- GeSi3 in P-4m2, (101) surface, ending in GeSi over 2 Si, from the bulk band edges: HSE ionization potential 5.37 eV
- TiO2(B) in C2/m, lithium interstitial defect (Li_{i}): HSE (remark: further charges may be stable) (+/0) donor level above the valence band 4.20 eV, (+/0) donor level below the conduction band 0.18 eV
- telluropalladinite (Pd9Te4): r²SCAN nearest-neighbour Pd–Te distance 2.61 Å
- Mo1 O6 Sc1 Zr1 in P42nm, (1 0 0) slab, top layer O, then 2 O: r2SCAN+U out-of-plane displacement of outer oxygen atoms (positive away from the slab centre) 0.00 Å